Calculated properties

| Compound | Space group | Case | Functional | Remark | Highest stable charge [e] |
|---|---|---|---|---|---|
| cubic Zn₄SeS₃ | P4̄3m | substitutional cerium on the zinc site, chemically ordered alloy | r2SCAN with HSE06 band edges | a charge may not be stable; not checked against measurements | 2 |